Calculated properties

| Compound | Space group | Case | Functional | Remark | Result | observed |
|---|---|---|---|---|---|---|
| orthorhombic CdMgSb4 | F222, no. 22 | temperature: 600, bands: hse06, carriers: holes, doping: 19 | r2SCAN's bands fitted to HSE06's (with spin-orbit coupling) | - | Eg of the adopted band structure in HSE06 with spin-orbit interaction 0.97 eV | - |
| orthorhombic cesium metagermanate (Cs2GeO3) | Cmcm, no. 63 | - | r2SCAN0 | - | formation energy from the elements -1.9 eV per atom | - |
| tetragonal GaIn2Mg5 | I4/mcm, no. 140 | (211) surface plane | LDA | - | workfunction 3.9 eV | - |
| orthorhombic TiAlCsO4 | Pna2_1, no. 33 | - | r2SCAN+rVV10 | - | formation energy from the elements -3.1 eV per atom | - |
| rhombohedral CdKBr3 | R-3, no. 148 | - | r²SCAN | - | formation energy from the elements -1.4 eV per atom | - |
| CsInSb4 | C2 | temperature: 600, bands: hse06, carriers: electrons, doping: 19 | phonons at Γ and the response to a field (r2SCAN+rVV10) | - | AMSET input static dielectric constant ε0 12.4; effective polar optical phonon energy ħω_po 10 meV | - |
| hexagonal Be13Pd2Li3 | P-6m2, no. 187 | (11-20) surface plane | r²SCAN | - | workfunction 3.8 eV | - |
| cubic NiCo3 | Pm-3m, no. 221 | - | r²SCAN | - | volume per atom 11 Å³/atom | - |
| monoclinic yttrium tritelluride (YTe3) | P2_1/m, no. 11 | - | G0W0 from r2SCAN | - | G0W0 quasiparticle lifetime of electrons 2 eV above the Fermi level 6.2 fs; electron λ_inel (2 eV, G₀W₀) 5.1 nm; electron λ_inel (5 eV, G₀W₀) 0.6 nm; quasihole lifetime at 2 eV from one-shot GW 1.7 fs; inelastic scattering length of holes at 2 eV in the G0W0 approximation 0.6 nm | - |
| orthorhombic AlNb6Ta | Pmm2, no. 25 | - | linear response in r2SCAN | - | EPC constant λ 0.68 | - |
| cubic cesium nickel fluoride (CsNiF3) | Pm-3m, no. 221 | - | harmonic phonons (r2SCAN, with PBEsol+U's Born charges) | - | frequency of the lowest-lying optic mode at the Brillouin-zone centre (r²SCAN, imaginary taken as negative) 133 cm^-1; highest q = 0 phonon frequency from the analytic part of the r2SCAN dynamical matrix 292 cm^-1; lowest phonon frequency at cell-doubling wave vectors from r2SCAN (negative values denote imaginary modes) 87 cm^-1; r2SCAN imaginary soft-mode frequency (most negative value, 0 if none) 0 cm^-1; maximum phonon energy ħω_max (r²SCAN) 415 cm^-1; r²SCAN mean phonon frequency 212 cm^-1 | - |
| hexagonal Hg2K | P6/mmm, no. 191 | - | r²SCAN | - | formation energy from the elements -0.3 eV per atom | Hg2K (Imma): formation enthalpy -20 kcal/mol, or -0.289 eV/atom (298 K) |
| monoclinic CdLi3GeP3 | Cc, no. 9 | (010) surface plane | r²SCAN | - | surface energy per unit area 0.6 J m⁻² | - |
| monoclinic thionyl fluoride (SOF2) | Cm, no. 8 | (22-1) surface plane | r2SCAN+rVV10 | perhaps lowered by a distortion | surface energy per unit area 0.1 J m⁻² | - |
| epsilon-SnAg3 | - | - | r2SCAN with the coupling to phonons | - | electronic specific heat coefficient γ calculated with r2SCAN 3.25 mJ/(mol K²) | - |
| tetragonal MgCu2O4 | I4_1/a, no. 88 | gap: HSE06, wavelength: 365, period: 100, width: 30, height: 150 | Meep, on r2SCAN+U with the gap of HSE06 | - | wire-grid extinction ratio (ER) at λ = 365 nm 33.5 dB; pass-axis transmittance of the wire grid at 365 nm 62 % | - |
| Ruddlesden-Popper barium orthostannate | - | - | r²SCAN | - | calculated energy band gap 3.5 eV | - |
| tetragonal Ta3InSe2 | P4/mmm, no. 123 | - | GGA-PBEsol | - | volume per atom 20 Å³/atom | - |
| Hg4ZnAs2Cl4 | I-4 | - | HSE | - | calculated smallest direct gap 3.06 eV | - |
| cubic Ti8Ga8Ac8Sr7BaO48 | F-43m, no. 216 | nonmagnetic calculation | PBE0 | - | calculated energy band gap 5.6 eV | - |
| orthorhombic GaZnON | Pmc2_1, no. 26 | - | r²SCAN | - | volume per atom 12 Å³/atom | - |
| triclinic W2HgSmO8 | P-1, no. 2 | - | r2SCAN+rVV10 | - | bulk elastic modulus 60 GPa | - |
| tetragonal W2Zn3Pb2SrO12 | I4_1/acd, no. 142 | - | r2SCAN+U | - | bulk elastic modulus 124 GPa | - |
| ZnBeSiTe4 | I-4 | wavelength: 193 | HSE06 with independent particles | - | HSE06 absorption coefficient at 193 nm 149.85 per μm; ion-clamped IPA dielectric constant computed on HSE06 bands 7.63 | - |